Calculated properties

Task: estimate the r2SCAN+rVV10 result for melt-quenched amorphous Al2O3/CaO-doped SiO2 (12.4 mol% Al2O3 and 5.6 mol% CaO) (remark: a learned potential made the glass).
Answer: density 2.42 g/cm³

Task: estimate the a learned potential result for melt-quenched amorphous Se56.2Te18.8Si18Ga7.
Answer: density 3.969 g/cm³, number density 30.536 atoms/nm³ and mean coordination number ⟨r⟩ 2.540